Calculated properties

DFT-HSE06 run on TmZr2Pt2AgSn3 (P3m1) (remark: 4f levels left out) finished: calculated Eg (direct) = 1.55 eV, bandgap calculated with spin–orbit coupling (SOC) = 0.57 eV